DFT results

Crystal  Space group  System  Functional  V/N [Å^3/atom]
W3Cr3Ge2  R32, rhombohedral  -  r2SCAN+rVV10  13.5
ordered MgS0.25Se0.75  Pmm2, orthorhombic  -  BLYP+D3(BJ)  24.8
Ca4Bi4O8IBr3  Cm  -  MACE-MPA-0 (machine-learned potential)  21.3
CoZrSi  Pnma, orthorhombic  (100)-plane biaxial strain: -3%  PET-OMAD-S (machine-learned potential)  13.8